AlN (aluminum nitride) [#186], ordered alloy with B substituting for 1 of 6 Al atoms, B4 parent lattice, cell formula Al$_5$BN$_6$, cell symmetry P31m, total charge 0, shear plane (10$\bar{1}$0), shear direction [$\bar{1}$2$\bar{1}$0], all other stresses zero by r²SCAN → B-N bond length (most elongated bond of this type) under a shear strain of 0% 1.646 Å, B-N bond length (most elongated bond of this type) under a shear strain of 1.4% 1.656 Å, B-N bond length (most elongated bond of this type) under a shear strain of 3.5% 1.670 Å, B-N bond length (most elongated bond of this type) under a shear strain of 7% 1.695 Å, B-N bond length (most elongated bond of this type) under a shear strain of 10.5% 1.722 Å, B-N bond length (most elongated bond of this type) under a shear strain of 14% 1.753 Å
BN (boron nitride) [#216], [110] tensile deformation with full transverse and shear relaxation by r²SCAN → length of the most stretched B–N bond at 0% tensile strain 1.563 Å, length of the most stretched B–N bond at 1% tensile strain 1.572 Å, length of the most stretched B–N bond at 2.5% tensile strain 1.587 Å, length of the most stretched B–N bond at 5% tensile strain 1.612 Å, length of the most stretched B–N bond at 7.5% tensile strain 1.638 Å, length of the most stretched B–N bond at 10% tensile strain 1.666 Å